Computed values

* one W atom filling a monovacancy 0.3 Å beneath the Ru(10-11) surface: rev-vdW-DF2 W height above the topmost atoms of the clean surface -0.27 Å, W displacement from the ideal lattice site 0.04 Å, W–Ru nearest-neighbour distance 2.63 Å, net Bader charge of W 0.68 e, maximum host-atom displacement 0.03 Å